| Compound | Space group | Method | Calculated minimum direct band gap [eV] | Bandgap calculated with spin–orbit coupling (SOC) [eV] | observed |
|---|---|---|---|---|---|
| InGaSb2 | I-42d | DFT-HSE06 | 0.47 | 0.22 | Ga0.5In0.5Sb (alloy, F-43m): band gap 0.43 eV |